Computed values

LDA run on ZrCoPtZn (F-43m), using the ZrCoNiZn cell parameters finished: DOS within ~0.2 eV of EF = 0.774 states/eV per atom, average Fermi velocity = 3.428 10⁵ m/s, spin polarization near EF = -5.02 %, largest local spin magnetic moment μ_spin = 0.262 μB